{"formula": "Sc4AlGaN6", "sg": "Cmmm", "xc": "PBE", "remark": "doubtful: it includes the strain energy of another functional's geometry", "ΔH_mix relative to Sc2GaN3 (I4/mmm) and Sc2AlN3 (I4/mmm) [meV atom⁻¹]": 1.864}